Computed values

At the DFT-r2SCAN level, a (11$\bar{2}$1)-oriented LaPd$_{5}$ surface (space group P6/mmm, no. 191) shows a work function of 4.3 eV.

According to r2SCAN+rVV10, Hf2AlSi2 (space group Immm) has a formation energy from the elements of -0.7 eV/atom.

At the DFT-r2SCAN level, a (010)-oriented OZnZr$_{3}$ surface (space group Cmcm, no. 63) shows a γ$_{surf}$ of 1.6 J/m².

At the DFT-r2SCAN level, Cd$_{8}$OsTe$_{12}$Zn$_{3}$ (space group P1, no. 1) shows a density of 5.96 g/cm³, an energy relative to competing phases of 142 meV per atom and an energy of cohesion of 2.40 eV/atom.

According to DFT-r2SCAN, erbium hafnate (space group Fd$\bar{3}$m, no. 227) has a formation energy from the elements of -3.9 eV/atom.

At the r2SCAN+rVV10 level, AuLa$_{4}$Te$_{3}$ (space group Cmmm, no. 65) (remark: the magnetic order is undecided) shows a net magnetic moment μ of 0.1 μB/atom.

At the DFT-r2SCAN level, wurtzite-stannite CCdTS shows a net magnetic moment μ of 0.0 μB/atom.

According to the study of doping limits (r2SCAN, against HSE06's band edges), InSbS3 (space group Pnma) has an n-type pinning energy below the CBM of 0.258 eV and a p-type Fermi level limit above E$_{v}$ of 0.80 eV.

According to HSE06+D3, In$_{16}$S$_{48}$Sc$_{15}$V (space group P1, no. 1) has a calculated E$_{g}$ of 2.0 eV.

At the DFT-r2SCAN level, the (11-20) surface of Cs2BaP2O6 (space group R-3m) shows a γ$_{surf}$ of 0.6 J/m².

According to DFT-r2SCAN, a neutral O vacancy in BaBi2O4 (space group C2/m) has a vacancy-induced change in total magnetic moment of 0.00 Bohr magnetons.

According to r2SCAN+rVV10, I$_{6}$SnTl$_{4}$ (space group P4/mnc, no. 128) has a net magnetic moment μ of 0.0 μB/atom.

At the DFT-r2SCAN level, BiPd$_{2}$Sc$_{5}$ (space group I4/mcm, no. 140) shows a net magnetic moment μ of 0.0 μB/atom.

At the DFT-r2SCAN level, CaMgAu (space group Pnma) shows a net magnetic moment μ of 0.0 μB/atom.

At the DFT-r2SCAN level, Ti5VC6 (space group C2/m) (remark: 100% if the elements aren't told apart) shows a fractional area of the dominant set of symmetry-equivalent faces on the Wulff polyhedron of 67 %.

According to r2SCAN+rVV10, against HSE06's band edges, interstitial Pd in HgGaSbTe (space group R3m) has a donor ionisation energy (E$_{C}$ − E$_{D}$) of 0.16 eV and a min(E$_{T}$ − E$_{V}$, E$_{C}$ − E$_{T}$) for the deepest defect level of 0.06 eV.